Simulation summary

Si2GeO6 [C222, #21] (biaxially strained by +2% in the (001) plane) was studied in SevenNet-0+D3(BJ) (machine-learned potential), where its strain energy equals 4.090 meV per atom and its avg. in-plane stress (+ = tension) equals 2.221 GPa. MoWO6 [Pmm2, #25] (uniaxial [100] strain of +3%) was studied in GGA-PBE (remark: doubtful), where its strain energy equals 15.76 meV per atom. Within PET-OMAD-S (machine-learned potential), Pb6SnS7 [R-3] (-3% uniaxial strain along [11-20], other dimensions held) is found to have a strain energy of 6.453 meV per atom and a longitudinal stress in uniaxial tension (+) or compression (−) of -2.816 GPa. Rh2CaO4 [Fd-3m, #227] (uniaxial [111] strain of +1.5%) was studied in SevenNet-l3i5 (machine-learned potential), where its strain energy equals 1.126 meV per atom and its longitudinal stress in uniaxial tension (+) or compression (−) equals 1.870 GPa. Within GGA-PBEsol, cubic perovskite PbCsF3 (biaxially strained by -1.5% in the (001) plane) is found to have a strain energy of 2.884 meV per atom and an avg. in-plane stress (+ = tension) of -1.843 GPa. Pb4S2SeTe [P2/m] (-0.5% biaxial strain in the (001) plane) was studied in PET-MAD-S 1.6 (machine-learned potential), where its strain energy equals 0.297 meV per atom and its avg. in-plane stress (+ = tension) equals -0.311 GPa. BaTiO3 [Amm2] (+1% biaxial strain in the (100) plane) was studied in rigid-ion Morse (force field) (remark: doubtful), where its strain energy equals 1.611 meV per atom and its avg. in-plane stress (+ = tension) equals 1.990 GPa. Within GGA-PBE, BaSrAl8 [Cmmm] (+1.6% uniaxial strain along [100], other dimensions held) is found to have a strain energy of 1.777 meV per atom and a longitudinal stress in uniaxial tension (+) or compression (−) of 1.498 GPa. Within GGA-PBE, rhombohedral CsGeBr3 (biaxially strained by -1% in the (0001) plane) is found to have a strain energy of 0.402 meV per atom and an avg. in-plane stress (+ = tension) of -0.157 GPa. ZrHf3O8 [P-42m, #111] (uniaxial [001] strain of +1%) was studied in DFT-LDA, where its strain energy equals 1.010 meV per atom and its longitudinal stress in uniaxial tension (+) or compression (−) equals 3.437 GPa. AlGa2YN4 [Pm, #6] (ε_biax = +1.6% in the (001) plane, all other strains zero) was studied in GGA-PBEsol, where its strain energy equals 6.333 meV per atom and its avg. in-plane stress (+ = tension) equals 5.336 GPa. A nanosheet of InB2N3 (uniaxial strain of +0.75% in the sheet plane, transverse to the shortest primitive vector) was studied in GGA-PBE, where its strain energy equals 0.894 meV per atom and its 2D uniaxial stress σ (positive in tension) equals 1.198 N/m. Within PET-MAD-S 1.6 (machine-learned potential), Si8Ge7C [F-43m] (+1% biaxial strain in the (001) plane) is found to have a strain energy of 1.836 meV per atom and an avg. in-plane stress (+ = tension) of 1.455 GPa. Nb3TaO8 [Cmmm, #65] (+1.8% shear deformation between [010] and [100]) was studied in PET-OMAD-S (machine-learned potential), where its strain energy equals 0.450 meV per atom and its shear component of the stress tensor equals 0.741 GPa. SnPbSSe [P4/mmm, #123] (uniaxial [110] strain of -1%) was studied in GGA-PBE, where its strain energy equals 1.101 meV per atom and its longitudinal stress in uniaxial tension (+) or compression (−) equals -1.284 GPa. NbTaLi2O6 [R-3, #148] (+2.25% shear deformation between [11-20] and [1-100]) was studied in MACE-MPA-0 (machine-learned potential), where its strain energy equals 1.830 meV per atom and its shear component of the stress tensor equals 2.365 GPa.